RbF·2H2O (P4mm) by r2SCAN+rVV10 → E_form -1.53 eV per atom
CsFeO2 (I-42d) by PBE+U → E_form -1.75 eV per atom
Ba2PtSn (Cmcm) by HSE06 → E_form -0.72 eV per atom
Cl6CuFe (R3) by r2SCAN+U → E_form -0.78 eV per atom
MnFeGe4 (Cm) by r2SCAN → E_form 0.23 eV per atom
K4O8Th3 (C2/m) by PBE → E_form -2.75 eV per atom
BCl2LiSc2 (P-3m1) by r2SCAN → E_form -1.44 eV per atom
FeNaS2 (P1) by r2SCAN → E_form -0.86 eV per atom
CrF3Tl (P3121) by r2SCAN+U+rVV10 → E_form -2.41 eV per atom
GeMn3O12Pr4 (P-1) by HSE06 → E_form -2.71 eV per atom
RbS3Ta (Pna21) by r2SCAN → E_form -1.33 eV per atom
CaNaO4Sb (Pmc21) by r2SCAN → E_form -2.24 eV per atom
H4Na2Zn (Pmn21) by PBE → E_form -0.15 eV per atom
FO2Os (C2221) by r2SCAN → E_form -1.33 eV per atom
Li20Co11O32 (C2) by r2SCAN+U → E_form -1.62 eV per atom
europium orthoarsenate (Cmcm) by r2SCAN → E_form -2.21 eV per atom
Bi2CaCs2Sr (Pccm) by r2SCAN+rVV10 → E_form -0.91 eV per atom
Ni2Ta (Fddd) by PBE → E_form -0.27 eV per atom
GeTaW6 (I4/mcm) by r2SCAN → E_form 0.21 eV per atom
BiO6Se2Tl (P-3m1) by r2SCAN → E_form -0.93 eV per atom
RbNa2AuS2 (C2/c) by HSE06 → E_form -0.98 eV per atom
Cr2ORbS2 (Pmma) by r2SCAN → E_form -1.47 eV per atom
BiCl6Cs2In (Fm-3m) by r2SCAN → E_form -1.62 eV per atom
AuLu3N (Pm-3m) by PBE → E_form -0.98 eV per atom